DFT results

| crystal | symmetry | system | method | remark | result |
|---|---|---|---|---|---|
| otherwise passivated Si(001)-(2×1):H surface | - | reaction F* + H* → HF(g) (recombinative desorption) at the two atoms of one dimer (Si-F and Si-H), simulation box cross-sectional area: 2.36 nm2 | rev-vdW-DF2//r2SCAN+rVV10 | not checked against measurements | reaction energy (to the separated products) 2.95 eV; reaction energy (to the adsorbed products, before desorption) 2.67 eV; desorption energy of the gaseous product 0.28 eV |
| gas-phase reaction InH2(NiPr2) → InH + HNiPr2 | - | - | ωB97M-V//PBE0-D3(BJ) | not checked against measurements | activation enthalpy at 298 K (one step) 205.4 kJ/mol; Gibbs energy of activation at 298 K and 1 bar (one step) 203 kJ/mol; Gibbs energy of activation at 500 K and 1 bar (one step) 203 kJ/mol; Gibbs energy of activation at 700 K and 1 bar (one step) 204 kJ/mol |
| Ba7Al4Ge9 | Fmm2 | r²SCAN geometry, c < a < b setting | HSE | - | ballistic conductance per area (across the (111) plane) 0.143 ×10¹⁵ S/m² |
| HNEtMe adsorbed on Si0.5Ge0.5(100)-(2×1), with one H on each dimer atom | - | not dissociated, surface concentration 0.82E14 cm-2 | ωB97M-V//r2SCAN+rVV10 | not checked against measurements; one random arrangement of the alloy | adsorption energy (negative if bound) -0.42 eV |